DFT results

[transition-state theory on optB88-vdW//r2SCAN+rVV10 (no better than guessing on published processes)] bare W(110) surface versus an amorphous Si₃N₄ surface with 4.3 NH₂ per nm² and 4.3 NH per nm², initial uptake of (cyclopentadienyl)trimethoxohafnium after the inhibitor acetic acid (100 Pa; a layer with a one-molecule gap in each cell wherever it stays), P_prec = 10 Pa (remark: r2SCAN+rVV10 missed its lab check on sticking probabilities; first steps on ideal surfaces, not a film's selectivity; one patch of a glass that a learned potential made; the slab has a lower form; this approach missed its lab check on selectivity; uptake on Si3N4 may be too low; uptake on W(110) may be too low): log10 of the W(110)/Si₃N₄ uptake rate ratio at 150 °C = -17.0, log10 of the W(110)/Si₃N₄ uptake rate ratio at 250 °C = -13.9, log10 of the W(110)/Si₃N₄ uptake rate ratio at 350 °C = -11.8